At the GGA-PBE level, Na3LiTa2Nb2O12 (space group Cm) shows an average nearest-neighbor distance around Li (CN = 4) of 2.092 Å and an average nearest-neighbor distance around Na (CN = 4) of 2.302 Å.